Compound & Space group & Theory & Volume-normalized absorption cross section of a small nanosphere in water (400–700 nm) [μm²/μm³] & Volume-normalized absorption cross section of a small nanosphere in water (700–1350 nm) [μm²/μm³] \\
\hline
hexagonal TiS & P$\bar{6}$m2, hexagonal & r2SCAN & 15 & 3.9 \\